low-density amorphous structure of InGaZnO<sub>4</sub> at 4.75 grams per cubic centimetre, O atom (neighbours Zn at 1.87 Å (which has 3 O), Zn at 1.95 Å (4 O), Ga at 2.04 Å (3 O); 2.96 Å from the defect) at an O vacancy (charge 0; the missing O was bonded to 1 In and 2 Ga; nearest metals Ga at 1.5 Å, In at 1.9 Å, Ga at 2.7 Å, Zn at 3.2 Å and Zn at 3.3 Å); r2SCAN (remark: not checked against measurements; a learned potential made the glass; with the core hole its sign may differ); initial-state O 1s binding-energy shift (relative to its element's mean in the defect-free film): 0.26 eV; initial-state O 1s binding-energy shift (relative to the same atom without the defect): -0.33 eV